DFT results

We ran MACE-MPA-0 (machine-learned potential) on Sr2Ag2CuO2Se2 in I4/mmm and found that its VRH shear modulus G is 31.44 GPa, its modulus of elasticity (Hill average) is 80.29 GPa, its elastic stiffness constant C<sub>11</sub> is 125.2 GPa, its elastic stiffness constant C<sub>12</sub> is 60.32 GPa, its elastic stiffness constant C<sub>13</sub> is 37.69 GPa and its elastic stiffness constant C<sub>33</sub> is 62.95 GPa.
We ran PET-MAD-S 1.6 (machine-learned potential) on Sr2MgPBi in P4/mmm and found that its VRH shear modulus G is 25.64 GPa, its modulus of elasticity (Hill average) is 62.62 GPa, its elastic stiffness constant C<sub>11</sub> is 88.52 GPa, its elastic stiffness constant C<sub>12</sub> is 4.09 GPa, its elastic stiffness constant C<sub>13</sub> is 14.87 GPa and its elastic stiffness constant C<sub>33</sub> is 93.22 GPa.
We ran MACE-MPA-0 (machine-learned potential) on orthorhombic SrNb<sub>2</sub>O<sub>5</sub> in Cmmm, no. 65 and found that its VRH shear modulus G is 67.05 GPa, its modulus of elasticity (Hill average) is 178.4 GPa, its highest phonon frequency at q = 0 for the cell used in the calculation is 582.2 cm^-1, its VRH Poisson's ratio is 0.330, its aggregate compressional wave velocity V<sub>P</sub> is 6.844 km s⁻¹ and its polycrystalline transverse sound velocity is 3.446 km s⁻¹.
When tetragonal CSe<sub>2</sub> (carbon diselenide) in P4<sub>2</sub>/mnm, no. 136 is calculated with rVV10, the VRH shear modulus G is 2.08 GPa, the modulus of elasticity (Hill average) is 5.74 GPa, the elastic stiffness constant C<sub>11</sub> is 8.33 GPa, the elastic stiffness constant C<sub>12</sub> is 7.15 GPa and the elastic stiffness constant C<sub>13</sub> is 7.88 GPa.
When tetragonal CaLaFe<sub>4</sub>Si<sub>4</sub> in P4/mmm, no. 123 is calculated with SevenNet-0 (machine-learned potential), the VRH shear modulus G is 46.25 GPa, the modulus of elasticity (Hill average) is 121.8 GPa, the elastic stiffness constant C<sub>11</sub> is 206.6 GPa, the elastic stiffness constant C<sub>12</sub> is 93.09 GPa, the elastic stiffness constant C<sub>13</sub> is 81.70 GPa and the elastic stiffness constant C<sub>33</sub> is 118.3 GPa.
When HfNbO₆Pb₂ in Fm3̄m is calculated with SevenNet-l3i5 (machine-learned potential), the VRH shear modulus G is 58.25 GPa, the modulus of elasticity (Hill average) is 156.0 GPa, the elastic stiffness constant C<sub>11</sub> is 292.3 GPa, the elastic stiffness constant C<sub>12</sub> is 96.37 GPa, the elastic stiffness constant C<sub>44</sub> is 40.57 GPa and the VRH Poisson's ratio is 0.339.
When MnFe6 in C2/m is calculated with MACE-MPA-0 (machine-learned potential) (remark: not the ground state), the VRH shear modulus G is 69.14 GPa, the modulus of elasticity (Hill average) is 157.3 GPa, the VRH Poisson's ratio is 0.138, the aggregate compressional wave velocity V<sub>P</sub> is 4.386 km s⁻¹, the polycrystalline transverse sound velocity is 2.844 km s⁻¹ and the Debye characteristic temperature from elastic data is 419.9 K.
When HfAu4Cd in C2/m is calculated with MACE-MPA-0 (machine-learned potential), the VRH shear modulus G is 32.96 GPa, the modulus of elasticity (Hill average) is 90.39 GPa, the VRH Poisson's ratio is 0.371, the aggregate compressional wave velocity V<sub>P</sub> is 3.201 km s⁻¹, the polycrystalline transverse sound velocity is 1.448 km s⁻¹ and the Debye characteristic temperature from elastic data is 182.2 K.
We ran r2SCAN on orthorhombic ordered Si<sub>0.5</sub>Ge<sub>0.5</sub> in Pnnm, no. 58 and found that its VRH shear modulus G is 63.56 GPa, its modulus of elasticity (Hill average) is 152.7 GPa, its VRH Poisson's ratio is 0.202, its empirical-model Hv is 9.598 GPa and its aggregate compressional wave velocity V<sub>P</sub> is 6.586 km s⁻¹.
We ran BLYP on 9R perovskite barium metasilicate and found that its VRH shear modulus G is 81.68 GPa, its modulus of elasticity (Hill average) is 201.0 GPa, its elastic stiffness constant C<sub>11</sub> is 244.1 GPa, its elastic stiffness constant C<sub>12</sub> is 85.22 GPa and its elastic stiffness constant C<sub>13</sub> is 27.67 GPa.
We ran r2SCAN+rVV10 on trigonal HfRuCl<sub>6</sub> in P-31m, no. 162 and found that its VRH shear modulus G is 10.39 GPa, its modulus of elasticity (Hill average) is 26.33 GPa, its elastic stiffness constant C<sub>11</sub> is 27.92 GPa, its elastic stiffness constant C<sub>12</sub> is 6.98 GPa and its elastic stiffness constant C<sub>13</sub> is 7.82 GPa.
We ran vdW-DF3-opt1 on rhombohedral In<sub>6</sub>AlSb<sub>7</sub> in R3, no. 146 and found that its VRH shear modulus G is 19.96 GPa, its modulus of elasticity (Hill average) is 51.88 GPa, its elastic stiffness constant C<sub>11</sub> is 73.78 GPa, its elastic stiffness constant C<sub>12</sub> is 30.22 GPa, its elastic stiffness constant C<sub>13</sub> is 25.76 GPa and its elastic stiffness constant C<sub>33</sub> is 77.69 GPa.